Simulation summary

Task: estimate the DFT-r2SCAN result for a Zn atom (bonded to 4 O; 3.76 Å from the defect) at an O vacancy holding two H (charge +2; as one H on metal and a hydroxyl; the missing O was bonded to 1 In, 1 Ga and 2 Zn; nearest metals Ga at 1.9 Å, Zn at 2.0 Å, Zn at 2.2 Å, In at 3.1 Å and Ga at 3.5 Å) in amorphous phase of In-Ga-Zn-O with 1:3:6 cation stoichiometry (remark: not checked against measurements; a learned potential made the glass; without the cell's charged background, about 0.2 eV higher per unit of positive charge; with the core hole its sign may differ).
Answer: initial-state contribution to the Zn 1s binding energy shift from the average over Zn atoms in the defect-free film -0.08 eV and initial-state Zn 1s core-level shift (CLS) from the same atom's binding energy in the pristine structure 0.01 eV

Task: estimate the PBE0-D3(BJ)/SMD//B3LYP-D4 result for the aqueous cleavage of the Si-Si bond of Si(SiH3)2(OH)-SiH3 (a cluster model of silicon) by HF2⁻ (1 further explicit water, etchant at 1 mol/L, associative path) (remark: this method missed its lab check; in ωB97M-V/SMD it lies below a neighboring minimum, so is no barrier from that side; with so few waters the separated reactants lie too high, so the etchant seems too reactive).
Answer: Gibbs free energy change at 25 °C from the isolated reactants to the third transition state (transfer of hydrogen) 65.6 kJ/mol

Q: What does DFT-r2SCAN give for the point defect As_Al in AlN (charge -2, atom: Al with 5 N at 1.93 to 2.08 Å, 4.6 Å from the defect)?
A: The ground-state Bader charge of Al is 2.42 e and the change in Al Bader charge relative to the perfect crystal is 0.02 e.

Q: What does optB88-vdW//rev-vdW-DF2 give for IrCp(CO)2 adsorbed on Ir(211) (remark: the same calculation in rev-vdW-DF2 missed its lab check on binding energies; a pose with a barely broken bond is lower; some starts fell apart, so it may be short-lived)?
A: The harmonic ΔG_ads at 200 °C, 10 Pa is -3.27 eV, the harmonic ΔG_ads at 300 °C, 10 Pa is -2.96 eV and the harmonic ΔG_ads at 400 °C, 10 Pa is -2.65 eV.

Q: What does transition-state theory on r²SCAN-D4//PBE0-D3(BJ) give for the gas-phase reaction SiH2I2 → SiI2 + H2 (remark: not checked against measurements)?
A: The log10 k∞ (s⁻¹) at 200 °C is -13.9, the log10 k∞ (s⁻¹) at 300 °C is -9.1 and the log10 k∞ (s⁻¹) at 400 °C is -5.7.

Q: What does HISS give for hydrogen interstitial close to the amorphous Al2O3/amorphous In3GaZn2O8 interface (site in a-In3GaZn2O8 at 2.8 Å from interface no. 1, bound to 1 O in the +1 state and to 1 In plus 1 Zn in the -1 state) (remark: one site in one model; one charge is only metastable; the glass itself may hold the carrier; its depth differs with its charge; the same calculation in HSE06 missed its lab check)?
A: The (+1/-1) charge transition level above the VBM of amorphous In3GaZn2O8 is 3.63 eV.

Q: What does HSE06-D3(BJ)//r²SCAN+rVV10 with a ωB97M-V cluster correction give for the etch step (*Ge)SiF3 + *Ge-F → *Ge + *Ge + SiF4(g) (SiF4 leaving, with a neighbour's F; once the site has reacted with 2 F2) on Si0.5Ge0.5(100) (2×1) reconstruction with one F on each atom of the dimers (reactant-state bonds at one Si centre: r(Si–F) = 1.56/1.59/1.59 Å, r(Si–Ge) = 2.36 Å, cell area = 1.22 nm²) (remark: r2SCAN+rVV10 missed its lab check on desorption; one random arrangement of the alloy)?
A: The energy of reaction with the products at infinite separation is -0.03 eV and the desorption energy of the volatile product is 0.44 eV.

Q: What does DFT-PBEsol give for the band of the symmetric Ge-Si stretch of Si bonded to two Cl and two Ge (mixed with the symmetric Si-Cl stretch of Cl bonded to Si; motion of the slab's own bonds; one mode per cell) at the reacting site after the step SiCl2(g) → SiCl2* (at the two atoms of one dimer (bare Ge and bare Ge)) on Si (001) (2×1 phase, H-capped elsewhere) (cell area 2.4 nm²) (remark: not checked against measurements; the product may have lower forms; less sure, as it couples to atoms that were held; rough, from few k-points)?
A: The sum of the two in-plane components of the infrared intensity per cell is 0.0 km/mol.

Task: estimate the r²SCAN+rVV10 result for a C atom (in a molecule with no bond to the surface; bonded to 3 H and Si; one of 3 alike) of intact adsorbed SiMe3Cl on amorphous SiO2 with 4.1 OH per nm² (coverage 0.69 per nm²) (remark: one small patch, and a learned potential made the glass; the surface is metastable, as it has a lower form).
Answer: bonded C–H distance 1.09 Å, bonded C–Si distance 1.85 Å and height above the topmost non-hydrogen atom of the adsorbate-free surface -1.6 Å

Task: estimate the RPBE//rev-vdW-DF2 result for the reaction CH3CC* → CH2CC* + H* on Cu(111) (remark: not checked against measurements).
Answer: energy change of the surface reaction, each species adsorbed on its own 0.97 eV

Task: estimate the PBE0-D3(BJ)//ωB97X-D3(BJ) result for the OH⁻ + Ag DEA channel of gaseous Ag(OH) (remark: not checked against measurements).
Answer: thermodynamic threshold (T = 0 K) 0.61 eV

Task: estimate the harmonic transition-state theory on optB88-vdW//rev-vdW-DF2 result for the reaction Ni(Me-amd)2* + H* → Ni(Me-amd)* + HMe-amd* on Ni-terminated δ-Ni2Si(100) (axes b < a < c) (HMe-amd: N,N'-dimethylacetamidine, Me-amd: N,N'-dimethylacetamidinate) (remark: the same calculation in rev-vdW-DF2 missed its lab check on barriers; the saddle is only one stage's, and another may be higher; the barrier may be far too high, as the path may not begin at the reactant's lowest pose; DFT didn't follow the whole path).
Answer: base-10 logarithm of the per-site forward rate constant in s⁻¹ at 200 °C and unit coverages 4.1, base-10 logarithm of the per-site forward rate constant in s⁻¹ at 300 °C and unit coverages 5.7, base-10 logarithm of the per-site forward rate constant in s⁻¹ at 400 °C and unit coverages 6.8 and log10 of the reverse rate constant in s⁻¹ at 300 °C, per site at unit coverages 4.1